First-principles data

## Zn₂FeO₃ (Cmc2₁), share: 35
HSE06 with 35% exact exchange results
band gap calculated using HSE06 with 35% Hartree–Fock exchange: 1.71 eV

## Co₉Ni₇H₄ (P-3m1)
r²SCAN results
remark: the magnetic order is undecided
net magnetization: 0.93 Bohr magnetons per atom

## KAgS (Fddd)
r²SCAN+rVV10 results
net magnetization: 0.00 Bohr magnetons per atom

## MgBeI₄ (I4₁/a)
r²SCAN+rVV10 results
E_f: -0.88 eV atom⁻¹

## Ag2MnCl6 (P-31m)
r²SCAN+U results
largest atomic magnetic moment: 4.08 Bohr magnetons
saturation magnetic polarisation Js: 0.18 T
absolute spin polarisation at the Fermi level: 99 %
lowest energy among non-FM spin configurations, referenced to FM: 80.5 meV per magnetic atom

## LaAuAl (P-62m)
r²SCAN results
D_calc: 8.41 g/cm³
energy above the convex hull of competing phases: -13 meV/atom
crystal binding energy relative to isolated atoms: 4.46 eV atom⁻¹
D(EF): 0.41 per eV per atom

## KNaAu2S4 (C2/m)
HSE results
net magnetization: 0.00 Bohr magnetons per atom

## Ag₂CdI₄ (silver cadmium iodide) (I-42m)
HSEsol results
calculated minimum direct band gap: 2.82 eV
D_calc: 5.31 g/cm³
energy above the convex hull of competing phases: -2 meV/atom

## Ni₃SnC (Pm-3m)
r²SCAN results
D_calc: 8.90 g/cm³
energy above the convex hull of competing phases: 165 meV/atom
crystal binding energy relative to isolated atoms: 4.91 eV atom⁻¹
D(EF): 0.22 per eV per atom

## Cu2Hg(CN)4 (P1)
r²SCAN, on the structure from r²SCAN+rVV10, of the electrons alone, at long wavelengths results
r2SCAN refractive index: 2.013
optical birefringence from the r2SCAN functional: 0.589

## Sc(OH)2Br (P42212)
r²SCAN+rVV10 results
volume: 12.9 A^3/atom

## Co₃MnF₁₂ (P-1)
r²SCAN+U results
D_calc: 3.99 g/cm³
energy above the convex hull of competing phases: 5 meV/atom